Computed values

r2SCAN run on CrNi2Al3 in P4/mmm, +2% biaxial strain in the (001) plane (remark: not the ground state) finished: strain normal to the (001) plane = -3.117 %
r2SCAN run on BaMg2LaFe in P4/mmm, +1% biaxial strain in the (001) plane finished: strain normal to the (001) plane = -0.380 %
r2SCAN run on tetragonal CoRhSr₂Si₂ in P-4m2, +1.2% equibiaxial strain in (001) finished: strain normal to the (001) plane = -1.330 %
rev-vdW-DF2 run on Sn5Ge3O8 in P4mm, +1.2% biaxial strain in the (001) plane finished: strain normal to the (001) plane = -0.830 %